First-principles data

alpha-cristobalite SiO<sub>2</sub>(101) with mixed OSiMe3/OH termination (2.4 and 2.4 groups/nm², respectively), band of the rock of CH3 bonded to Si (the highest in wavenumber of 3 such; 3 modes per cell) at the reacting site after the step O-H* + SiMe3(NMe2) → O-SiMe3* + HNMe2, slab model with a cell area of 1.6 nm²
functional: rev-vdW-DF2
remark: not checked against measurements; one of several forms of this termination; the product may have lower forms
infrared band strength per cell for out-of-plane polarisation: 32 km/mol

β-Si3N4(0001) with 6.0 NH2 and 6.0 NH per nm², band of the Si-N stretch of NH bonded to Mo and Si (mixed with the Si-N stretch of NH2 bonded to Si; Mo-N stretch of NH bonded to Mo and Si; one mode per cell) at the reacting site after the step N-H* + Mo(NtBu)2(NMe2)2 → N-Mo(NtBu)2(NMe2)* + HNMe2, 1.5 nm² cell
functional: r2SCAN+rVV10
remark: not checked against measurements; the product may have lower forms
infrared band strength per cell for out-of-plane polarisation: 220 km/mol

InGaZnO<sub>4</sub> (amorphous, surface OH: 6.9 nm⁻²), band of the Ga-O stretch of OH bonded to Ga (the higher in wavenumber of 2 such; one mode per cell) at the reacting site before the step O-H* + O-AlCl2* → (O)2AlCl* + HCl (earlier: AlCl3 monomer binds at O-H and loses Cl as HCl), slab model with a cell area of 1.2 nm²
functional: rev-vdW-DF2
remark: not checked against measurements; one small patch, and a learned potential made the glass; other bonds also changed, which the equation doesn't show
infrared band strength per cell for out-of-plane polarisation: 11 km/mol